Simulation summary

r2SCAN+rVV10 gives rocksalt calcium telluride a mass density of 4.35 g/cm^3, a decomposition energy ΔE<sub>d</sub> (compound minus competing phases) of -998 meV atom⁻¹ and a cohesive energy E<sub>c</sub> of 4.29 eV per atom. Measurements on CaTe (Fm-3m) find a density of 4.33 g/cm³ (B1) and a cohesive energy of 662 kJ/mol (heats of formation).